Q: What does RPBE give for Sc substituting for Cu at the Σ5 (210)[001] symmetric tilt grain boundary in fcc Cu (one Sc atom per 0.14 nm² of boundary, pulled along its normal at 0 K with the lateral lattice held, 30-site bicrystal 3.6 Å across at its narrowest with boundaries 12 Å apart, strain counted from the clean bicrystal's length, tension positive) (remark: a rearranged structure's, as it has already given way in part)?
A: The normal component of stress at 24% extension is 10.2 GPa and the normal component of stress at 27% extension is 8.8 GPa.